Computed values

We ran r²SCAN on TiZnBi (space group #139) (remark: without LO-TO splitting) and found that its highest Γ-point phonon frequency is 261 cm⁻¹.